Computed values

| formula | symmetry | case | theory | near-Fermi-level density of states (DOS, window half-width ≈ 0.4 eV) [states/eV per atom] | spin polarization near EF [%] | total magnetic moment per cell [Bohr magnetons] | maximum spin magnetic moment on a single atom [Bohr magnetons] |
|---|---|---|---|---|---|---|---|
| C2InV | P3m1 | N on the C site (next to 1 V), 25% N | LAK | 0.333 | 59.68 | 1.193 | 0.861 |